When Ni in an interstitial position (Ni(i)) in 4H-SiC (4H polytype, charge +1, spin 1/2, about Cs symmetry, nucleus: Ni with 4 C at 1.90 to 2.07 Å and 6 Si at 2.22 to 2.37 Å, part of the defect and with the most spin) is calculated with HSE (remark: transition-metal guests' couplings missed their lab check; the orbital term is left out, and may be large), the ⁶¹Ni anisotropic hyperfine coupling (A∥ − A_iso)/2 is 61.5 MHz.